crystal; space group; system; method; surface energy [J m⁻²]
Rb2ZnSe2; Ibam; (011) surface; r2SCAN+rVV10; 0.40